DFT results

slab model of the monoclinic HfO₂ (1̄11) surface (P21/c, free-standing, 5 cation layers), with 5 H2O taken up on each face per 44 Å² cell by LDA on r2SCAN+rVV10 geometries (remark: not checked against measurements; some molecules are loosely bound and turn easily; sensitive to the arrangement of H) -> magnitude of the vacuum potential step across the slab 0.00 eV